Calculated properties

* Mn1 S4 Sr2 in I4/mmm, #139: PET-OMat-S (machine-learned potential) bulk modulus B 54 GPa